HSE06-D3//r²SCAN+rVV10 run on benzene adsorbed on diamond(100)-(2×1), with one H on each dimer atom, coverage 0.99 per nm², intact (remark: not checked against measurements) finished: adsorption energy, defined as E(adsorbate/surface) − E(surface) − E(free adsorbate) = -0.43 eV
RPBE-D3//r²SCAN+rVV10 run on SiH4 adsorbed on α-quartz SiO2(0001) with 9.7 F per nm², coverage 0.70 per nm², intact (remark: not checked against measurements) finished: adsorption energy, defined as E(adsorbate/surface) − E(surface) − E(free adsorbate) = -0.14 eV
optB88-vdW//rev-vdW-DF2 run on Ru(C2H5)Cp(CO)2 adsorbed on Ru(0001) (remark: the same calculation in rev-vdW-DF2 missed its lab check) finished: energy of adsorption (negative = exothermic) = -2.64 eV, formation energy referenced to solid Ru and gas-phase CH4, H2O and H2 = 8.30 eV
r²SCAN+rVV10//rev-vdW-DF2 run on F adatom on Mo(110) already carrying 10.7 O atoms/nm², cell cross-section 1.12 nm^2 (remark: the same calculation in rev-vdW-DF2 missed its lab check on clean surfaces; the layer has a lower arrangement that the search missed) finished: energy of adsorption (negative = exothermic) = -5.02 eV, adsorption energy penalty vs. the clean surface (positive = weaker binding) = 0.12 eV
ωB97M-V//r²SCAN+rVV10 run on benzotriazole adsorbed on amorphous Si2N2O with 1.7 NH2, 3.4 OH and 3.4 NH per nm², non-dissociative adsorption, θ = 0.85 nm⁻² (remark: not checked against measurements; one small patch, and a learned potential made the glass; the surface is metastable, as it has a lower form) finished: adsorption energy, defined as E(adsorbate/surface) − E(surface) − E(free adsorbate) = -1.13 eV
r²SCAN+rVV10//rev-vdW-DF2 run on CH2CHCCH(ads) on the mixed Ni–Si termination of NiSi(010) (unit cell edges b < a < c) (remark: the same calculation in rev-vdW-DF2 missed its lab check) finished: energy of adsorption (negative = exothermic) = -3.92 eV, E_form using CH4 gas and H2 gas as references = 3.71 eV
vdW-DF2 run on NH3 adsorbed on Pt(111), with a quarter layer of O in fcc hollows (2×2), coverage 0.94 per nm², intact (remark: not checked against measurements) finished: adsorption energy, defined as E(adsorbate/surface) − E(surface) − E(free adsorbate) = -0.93 eV
rev-vdW-DF2//r²SCAN+rVV10 run on atomic Br adsorbed on a free monolayer of MoS2, coverage 0.72 per nm² (remark: not checked against measurements) finished: adsorption energy, defined as E(adsorbate/surface) − E(surface) − E(free adsorbate) = -0.81 eV, binding energy relative to ½ Br2 (negative = more stable than ½ Br2) = 0.43 eV
r²SCAN+rVV10 run on C2H2 adsorbed on Si(100)-(2×1), with one H on each dimer atom, coverage 0.85 per nm², intact (remark: not checked against measurements; at best metastable, as a reacted form is lower in r2SCAN+rVV10) finished: adsorption energy, defined as E(adsorbate/surface) − E(surface) − E(free adsorbate) = -0.13 eV
rev-vdW-DF2 run on SiHCl3(ads) on CoSi(100) with Co/Si termination (remark: this method missed its lab check; a pose with a barely broken bond is lower; some starts fell apart, so it may be short-lived) finished: energy of adsorption (negative = exothermic) = -1.20 eV, E_form (ref. HCl(g), SiH4(g), H2(g)) = -3.61 eV
rev-vdW-DF2 run on SiMe4 adsorbed on Ir(111), with a quarter layer of O in fcc hollows (2×2), non-dissociative adsorption, θ = 0.98 nm⁻² (remark: not checked against measurements) finished: adsorption energy, defined as E(adsorbate/surface) − E(surface) − E(free adsorbate) = -0.57 eV
HSE06-D3//r²SCAN+rVV10 run on W(CO)6 on Si0.5Ge0.5(100) with mixed Si–Ge dimers, OH on the Si end and H on the Ge end, on alternate sides of the row, non-dissociative adsorption, θ = 0.82 nm⁻² (remark: not checked against measurements; one random arrangement of the alloy) finished: adsorption energy, defined as E(adsorbate/surface) − E(surface) − E(free adsorbate) = -0.72 eV